| crystal | space group | system | theory | direction-averaged surface stress (tensile positive) [N/m] |
|---|---|---|---|---|
| (010) monoclinic Pd(SO$_{4}$)$_{2}$ surface | C2/m, no. 12 | outermost layer 2 O, subsurface PdS$_{2}$O$_{4}$ | r2SCAN+rVV10 | 0.2 |
| (110) orthorhombic LaPtSi$_{2}$ surface | Cmcm, no. 63 | outermost layer La, subsurface Si | r²SCAN | 1.7 |
| (010) monoclinic Sc$_{3}$Au$_{2}$Ga$_{4}$ surface | C2/m, no. 12 | outermost layer Sc$_{3}$Au$_{2}$Ga$_{4}$, subsurface Sc$_{3}$Au$_{2}$Ga$_{4}$ | r²SCAN | 1.8 |
| (112) alpha-ThSi2-type CaSi$_{2}$ surface | - | outermost layer Si, subsurface Ca | r²SCAN | 1.4 |
| Mn7Pd9 | I4/mmm | (101) surface, ending in half a plane of Mn2Pd2 over 2 Pd | r²SCAN | 0.8 |
| CeMg2Ni9 | R-3m | (10-11) surface, ending in half a plane of Ce over Ni | r²SCAN | 1.3 |
| (10-12) hexagonal Pb$_{5}$(PO$_{4}$)$_{3}$Cl surface | P6$_{3}$/m, no. 176 | outermost layer O (out of Pb$_{2}$O), subsurface O (out of Pb$_{2}$O$_{2}$), O, a half-occupied layer of Pb$_{2}$P$_{2}$O$_{2}$, Pb$_{2}$O (out of Pb$_{2}$O$_{2}$), 2 Pb (out of Pb$_{2}$O) and O | r²SCAN | 0.3 |
| (1-11) triclinic CdC$_{12}$N$_{2}$H$_{10}$Br$_{2}$ surface | P-1, no. 2 | outermost layer 2 H, subsurface CdC$_{12}$N$_{2}$H$_{6}$Br$_{2}$ | r2SCAN+rVV10 | 0.2 |